Simulation summary

Pt(001) on top of ZrSiO4(100) by r2SCAN+rVV10 with HSE06 band edges => Schottky barrier height for electrons 2.87 eV
a-Nd0.6Hf0.4O1.7 on a GaN substrate by r2SCAN with hybrid band edges (remark: a learned potential made the glass; this method failed a lab check: barrier for electrons; 4f levels left out) => electron barrier height 1.751 eV
Er5Ga3/ZnO(000-1) interface by r2SCAN with HSE06 band edges (remark: this method failed its lab check; 4f levels left out) => Schottky barrier height for electrons -0.76 eV, Schottky barrier height for holes 3.26 eV
monolayer ZrNCl on Sb(01-12) by r2SCAN+rVV10 with HSE06 band edges (remark: this method failed a lab check: a barrier's change between two contacts, against spectra) => Schottky barrier height for electrons 0.202 eV, Schottky barrier height for holes 2.679 eV
W(110) on ZrO2(101) (tetragonal zirconia structure) by r2SCAN+rVV10 with HSE06 band edges => Schottky barrier height for electrons 1.67 eV
V3Rh on AlGaAs2(110) by r2SCAN with HSE06 band edges (remark: this method failed its lab check) => Schottky barrier height for electrons 0.82 eV, Schottky barrier height for holes 0.92 eV
ZrB2/diamond(111) interface by r2SCAN with HSE06 band edges (remark: this method failed its lab check) => Schottky barrier height for electrons 4.29 eV, Schottky barrier height for holes 1.00 eV
ErSi/Si(111) interface, with segregated Ga by r2SCAN with HSE06 band edges (remark: this method failed its lab check; 4f levels left out) => Schottky barrier height for electrons 0.54 eV, Schottky barrier height for holes 0.58 eV
MoP/4H-SiC(0001) interface by r2SCAN with HSE06 band edges (remark: this method failed its lab check) => Schottky barrier height for electrons 0.19 eV, Schottky barrier height for holes 2.95 eV
NbAu2/diamond(111) interface by r2SCAN with HSE06 band edges (remark: this method failed its lab check) => Schottky barrier height for electrons 3.98 eV, Schottky barrier height for holes 1.32 eV
HfZn2/H-terminated diamond(001) interface by r2SCAN with HSE06 band edges (remark: this method failed its lab check) => Schottky barrier height for electrons 4.89 eV, Schottky barrier height for holes 0.41 eV
Fd-3m La2Zr2O7(110) with a Pm-3m YbHg(110) overlayer by r2SCAN+rVV10 with HSE06 band edges (remark: this method failed a lab check: a barrier's change between two metals on one substrate) => Schottky barrier height for electrons 1.16 eV, Schottky barrier height for holes 4.39 eV
AuCu3/AlGaSb2(001) interface by r2SCAN with HSE06 band edges (remark: this method failed its lab check) => Schottky barrier height for electrons 0.46 eV, Schottky barrier height for holes 0.38 eV
monolayer MoSe2 on Pb(100) by r2SCAN+rVV10 with HSE06 band edges (remark: this method failed a lab check: a barrier's change between two contacts, against spectra) => Schottky barrier height for electrons 0.512 eV, Schottky barrier height for holes 1.293 eV
Pnma LaCrO3(100) with a Pm-3m NiAl(110) overlayer by r2SCAN+rVV10 with HSE06 band edges (remark: this method failed a lab check: a barrier's change between two metals on one substrate) => Schottky barrier height for electrons 2.12 eV, Schottky barrier height for holes 2.29 eV
CaAu5 on GaAs(001) by r2SCAN with HSE06 band edges (remark: this method failed its lab check) => Schottky barrier height for electrons 0.51 eV, Schottky barrier height for holes 0.72 eV